Sb_4/ML-MoTe2 (ML = monolayer), no reaction with the surface | r2SCAN+rVV10 (remark: this method missed its lab check) | flat-lying to heaped or upright conversion energy -1.58 eV
held-flat layered hexagonal Al0.75Sc0.25N with O on the anion sublattice (6.25% of sites) and compensating vacancies on the cation sublattice (2.08% of sites), εxx = εyy = 0% referred to the wurtzite phase's (0001) plane, one SQS realization, Al35Sc12N45O3 | HSE06 on r2SCAN+rVV10 geometries (remark: not checked against measurements) | valence-band edge referenced to that of the wurtzite film, with anion-site alignment 1.16 eV | conduction band minimum relative to that of the wurtzite film, aligned at the anions -0.39 eV
an O vacancy with added H near the interface of amorphous Hf0.5Zr0.5O2 on amorphous SiO2, 0.3 Å into the amorphous Hf0.5Zr0.5O2 from interface 1 | HISS (remark: one site in one model; a metastable level in HSE06; the passivant doesn't stay bonded at the defect; includes a wider rearrangement of the stack; the same calculation in HSE06 missed its lab check) | +3/+2 CTL referenced to the VBM of amorphous Hf0.5Zr0.5O2 5.52 eV | +2/+1 CTL referenced to the VBM of amorphous Hf0.5Zr0.5O2 0.77 eV
Al2O3 on Si(001), O atom (bonded to 3 Al at 1.80 to 1.90 Å; 1.4 Å from the defect's centre; 4.7 Å into the amorphous Al2O3 from the interface) at an O vacancy (charge +2; 4.3 Å into the amorphous Al2O3 from the interface) in a stack | r2SCAN ΔSCF on HSE06 geometries (remark: atoms' shifts narrowly missed their lab check; one small model of the interface; includes a wider rearrangement of the stack; an unsure alignment) | oxygen 1s binding energy minus its average over the interior of the amorphous Al2O3 lacking the defect 0.46 eV
TaN (space group P-62m), Os migration by the vacancy mechanism, on Ta's site, paired with a vacancy of Ta | RPBE on r2SCAN geometries (remark: the same calculation in r2SCAN missed its lab check; may not be converged with the cell's size) | Ea for diffusion at constant cv 3.04 eV
monoclinic ZrO2 (space group P21/c), N on O's site next to Sc on Zr's site, charge +1, spin 1/2, on the O site with 3 Zr at a mean 2.09 Å, about C1 symmetry, nucleus: N with 1 O at 1.38 Å, 1 Sc at 2.13 Å and 1 Zr at 2.25 Å, part of the defect and with the most spin | r2SCAN on HSE06 geometries (remark: in a test radical the isotropic part was over 25% off the all-electron value) | isotropic ¹⁴N hfcc 56.9 MHz | dipolar hyperfine coupling T of ¹⁴N (A∥ = A_iso + 2T) 40.3 MHz
AlCTa2 (space group #194), Sb_i diffusion | RPBE on r2SCAN geometries (remark: not checked against measurements) | migration barrier within the (001) plane 1.13 eV | upper bound on the migration barrier for three-dimensional diffusion 8.16 eV | formation energy of the highest transition state for Sb migration, referenced to bulk Sb 4.39 eV
ordered Hf0.5Zr0.5O2 (space group #7), Y replacing Zr neighboring W replacing Hf (YZr–WHf), alloy with ordered site occupancies, energetically preferred defect structure taken separately for each charge | r²SCAN (remark: the supercell may bias an open shell's anisotropy; not checked against measurements) | lowest eigenvalue of the elastic dipole tensor in charge state 0 (positive for lattice expansion) 1.5 eV | second-largest principal component of the elastic dipole tensor for charge state 0 (positive if the defect expands the lattice) 2.9 eV | largest principal value of the elastic dipole tensor in charge state 0 (positive for lattice expansion) 6.0 eV
AP-stacked bilayer MgBr2 along the sliding path from AbC AcB to AbC BaC, stacking listed bottom to top, anions in uppercase | r2SCAN+rVV10 (remark: not checked against measurements) | shear domain-wall energy per unit length in the FK model 0.419 eV/nm | Frenkel-Kontorova tensile soliton energy 0.687 eV/nm | FK-model width of a tensile domain boundary 5.99 nm
4H-SiC (space group P63mc), Mg on Si's site next to interstitial C, in its lowest form at each charge | DD-r2SCAN (remark: not checked against measurements) | min eig(Pij), elastic dipole tensor, q = -1, EF − E_VBM = 0 (positive for expansion) 15.1 eV | middle eigenvalue of the elastic dipole tensor, charge state -1, EF at the valence band maximum (positive for lattice expansion) 23.4 eV | maximum eigenvalue of the elastic dipole tensor Pij for q = -1 and EF = E_VBM (positive = expansive) 39.7 eV
single Co adatom on the Mo(110) surface whose outermost layer is one-quarter Zn | RPBE (remark: not checked against measurements; the added element's arrangement is assumed) | Ed (hopping, easiest direction) 0.818 eV | adatom–substrate atom exchange barrier 0.762 eV
bare Ru(0001), band of the antisymmetric Ti-Cl stretch of Cl bonded to Ru and Ti (one mode per cell) at the reacting site after the step TiCl3* → TiCl2* + Cl* (earlier: TiCl4 dissociates at its bond to Cl), 1.0 nm² cell | GGA-PBEsol (remark: the product may have lower forms) | average bond length for the stretching mode 2.319 Å
amorphous oxide with a metal composition of In:Ga:Zn = 1:1:2, O atom (bonded to 2 Ga and 1 Zn; 2.77 Å from the defect) at an O vacancy (charge 0; the missing O was bonded to 2 Ga and 1 Zn; nearest metals Ga at 1.5 Å, Ga at 1.7 Å, Zn at 2.0 Å, Zn at 3.5 Å and Ga at 3.6 Å) | HSE06 on r2SCAN geometries (remark: such values missed their lab check; a learned potential made the glass) | NQCC C_Q for ¹⁷O 5.13 MHz
GaN, native N interstitial neighboring B replacing Ga (N_i–B_Ga), charge +1, Cs symmetry, local vibrational mode: the 7th highest of 8, shared by the defect's B and N, in a phonon gap | r²SCAN | fractional contribution to the mode kinetic energy from a Ga neighbour 2.08 Å away from the N of the defect 0.03 | tilt of the defect N atom's oscillation direction away from the c-axis 10 °
amorphous Al2O3 on amorphous InGaZn4O7, Zn atom (bonded to 2 O at 1.96 to 2.09 Å and 1 Ga at 2.38 Å; 1.7 Å from the defect's centre; 0.1 Å into the amorphous Al2O3 from the interface) at an O vacancy (charge 0; 1.0 Å into the amorphous InGaZn4O7 from the interface) in a stack | HSE06 ΔSCF (remark: atoms' shifts narrowly missed their lab check; one small model of the interface; includes a wider rearrangement of the stack; atoms move off their sites; includes this model's interface dipole) | zinc 2p binding energy minus its average over the interior of the amorphous InGaZn4O7 lacking the defect 0.44 eV
gas-phase reaction AlMeCl2 → AlMeCl + Cl | a collision-limit estimate on PBE0-D3(BJ) (remark: not checked against measurements) | log₁₀ of the upper-bound high-pressure-limit rate coefficient in s⁻¹ at 200 °C -36.8 | log₁₀ of the upper-bound high-pressure-limit rate coefficient in s⁻¹ at 300 °C -27.5 | log₁₀ of the upper-bound high-pressure-limit rate coefficient in s⁻¹ at 400 °C -20.9
Mn replacing Ru at the coincidence interface of RuAl(110) with O-terminated α-quartz SiO2(0001), 1 solute per 1.26 nm², 10:6 surface unit cell match, twist angle 0°, SiO2 strain 1.1% and -1% | GGA-PBEsol (remark: not checked against measurements; an idealized interface, with no sites tried inside the SiO2; the partner has distorted; the interface was relaxed in a higher electronic state) | min E_seg vs. substitutional solute in bulk RuAl (E_seg < 0: segregation favored) -1.17 eV
interstitial Ge near the interface of HfO2/SiO2 on Si0.75Ge0.25(001) strained to Si, 0.9 Å into the Si0.75Ge0.25 from interface 4, the lower (001) face of Si0.75Ge0.25 against SiO2, bonded to 3 O at charge +2, bonded to 2 Si at charge -1 | HSE (remark: one site in one model; one charge is only metastable; this method missed its lab check; includes rebonding) | vertical charge transition level above the Si0.75Ge0.25 VBM (charge -1 → 0) 0.61 eV | reorganisation energy released in charge state 0 after vertical charge transition from -1 1.08 eV | ΔQ between the relaxed geometries of charge states 0 and -1 20.6 amu^½ Å
amorphous In-Zn oxide (In:Zn = 1:3), In atom (bonded to 5 O; to 4 O without the defect; 3.93 Å from the defect) at interstitial H (charge -1; as H on metal; nearest metals Zn at 1.6 Å, Zn at 1.7 Å, Zn at 2.8 Å, Zn at 3.1 Å and Zn at 3.2 Å) | r²SCAN (remark: not checked against measurements; a learned potential made the glass; usually not the lowest form at this charge; includes a lasting rearrangement of the glass; without the cell's charged background, about 0.2 eV higher per unit of positive charge; with the core hole its sign may differ) | initial-state In 1s binding energy relative to the average for indium in the defect-free film -0.04 eV | initial-state ΔBE(In 1s) vs. the same atom without the defect -0.40 eV
reaction Ir(EtCp)(chd)* + O* → Ir(cyclo[C(CHCH3)CHCHCHCH])(chd)* + OH* on Ir(111) precovered with 7.4 O per nm², 1.61 nm² cell, chd: 1,3-cyclohexadiene | harmonic transition-state theory on RPBE//rev-vdW-DF2 (remark: includes a transfer of charge that depends on the cell, and is probably overstated; an adsorbed state may be short-lived; may be too fast, as any rise to the separated fragments isn't counted) | log₁₀(k1/s⁻¹), forward step, per site with θ = 1 for each adsorbed reactant, T = 200 °C 5.0 | log₁₀(k1/s⁻¹), forward step, per site with θ = 1 for each adsorbed reactant, T = 300 °C 6.4 | log₁₀(k1/s⁻¹), forward step, per site with θ = 1 for each adsorbed reactant, T = 400 °C 7.4
Al3Nb (space group #139), Ta replacing Nb (TaNb) | optB86b-vdW on r2SCAN geometries (remark: not checked against measurements) | defect formation energy of dissolved Ta, chemical potentials fixed by bulk Ta and bulk Nb 0.41 eV
ordered Ga0.25Al0.75P (space group #215), Ge replacing P (GeP), chemically ordered alloy, growth conditions giving the lowest formation energy, Δμ(Ge) = 0 eV, Δμ(P) = -1.05 eV with respect to elemental Ge and P | r2SCAN with HSE06 band edges (remark: not converged with the cell's size; not checked against measurements) | formation energy E_f of the defect with charge +2 for a Fermi level at the top of the valence band 1.48 eV
reaction CoCl2* + Si* → CoCl* + SiCl* on Co/Si-terminated CoSi2(110) | rev-vdW-DF2 (remark: this method missed its lab check; the saddle is only one stage's, and another may be higher; DFT didn't follow the whole path) | activation barrier from reactants adsorbed at infinite separation 0.44 eV
Al(N(CH3)2)3 adsorbed on Al/Cu-terminated η2-CuAl(001) (axes b < c < a) | detailed balance with unit sticking on r2SCAN+rVV10//rev-vdW-DF2 (remark: the same calculation in rev-vdW-DF2 missed its lab check on binding energies) | lg(k_des/s⁻¹) at T = 200 °C -15.2 | lg(k_des/s⁻¹) at T = 300 °C -9.3 | lg(k_des/s⁻¹) at T = 400 °C -5.1